DFT results

We ran PET-MAD-S 1.6 (machine-learned potential) on orthorhombic WGe2SiO8 (Immm, orthorhombic) and found that its lowest optical phonon at the zone centre (negative if imaginary) is 164.4 cm⁻¹.